Computed values

Mn4InAl3 [P4/mmm] by r2SCAN => density 5.77 g/cm^3, decomposition energy ΔE_d (compound minus competing phases) 24 meV per atom, E_coh per atom 3.49 eV per atom, DOS(E_F) 0.35 per eV per atom
Ba2PaP3 [C2/m, monoclinic] by r²SCAN+rVV10 => density 5.58 g/cm^3, decomposition energy ΔE_d (compound minus competing phases) -55 meV per atom, E_coh per atom 5.03 eV per atom
KSn2As2 [P6_3/mmc, hexagonal] by r2SCAN => density 4.52 g/cm^3, E_coh per atom 2.92 eV per atom, DOS(E_F) 0.288 per eV per atom
NaTmF4 [P4/nbm] by r2SCAN (remark: 4f levels left out) => calculated VBM–CBM gap 7.81 eV